Simulation summary

Experiment gives InP (F-43m) a longitudinal speed of sound of 5.13 km/s. Experiment gives InP (zinc blende, F-43m) a microindentation hardness of 430 kgf/mm², or 4.22 GPa (20 g load, PMT-3 microhardness tester). Experiment gives InP (zincblende, F-43m) a Poisson's ratio of 0.369 (300 K, stress and strain within {111} plane; derived from measured elastic constants, ultrasonic wave velocity) and a transverse speed of sound of 3.103 km/s (300 K, one of two shear modes). Calculations on WZ InP with PBEsol yield a C33 of 129.3 GPa, a C44 of 26.33 GPa, a ν_VRH of 0.295, a Vickers hardness (empirical model) of 4.768 GPa, a polycrystalline P-wave velocity of 4.772 km/s and a transverse sound velocity v_t of the polycrystalline aggregate of 2.575 km/s.

Measurements on MgO (Fm-3m) find a band gap of 7.5 eV (cubic). With WC, we obtain for MgO a calculated bandgap energy of 4.68 eV.

With PET-OMAD-S (machine-learned potential), we obtain for Ir₃Ni [P6̄m2, No. 187] an isotropic shear modulus μ (Hill approximation) of 153.0 GPa, a Young's modulus E in the Hill approximation of 397.6 GPa, a C11 of 614.4 GPa, a C12 of 195.1 GPa, a C13 of 210.4 GPa and a C33 of 520.3 GPa.

Calculations on ScInAlN₃ [P3m1, No. 156] with PW91 yield a m_h* (harmonic average over directions) of 0.717 mₑ.

With PBEsol, we obtain for GaAl₂P₂As [I4̄m2, No. 119] a static k value of 11.7.

Calculations on GaB2As2Sb [I-4m2] with r2SCAN yield an average electron effective mass of 0.20 mₑ.

Calculations on YCo₂Si₂ [I4/mmm, No. 139] with PBEsol yield a C33 of 253.3 GPa, a C44 of 118.4 GPa, a ν_VRH of 0.237, a polycrystalline P-wave velocity of 6.915 km/s, a transverse sound velocity v_t of the polycrystalline aggregate of 4.057 km/s and a Debye characteristic temperature from elastic data of 552.9 K.

As measured, unstrained BN (phase not stated) has a band gap of 6.0 eV (indirect). With GW (G0W0@PBE), we obtain for w-BN (-1.2% (101̄0) biaxial strain) a calculated bandgap energy of 6.66 eV.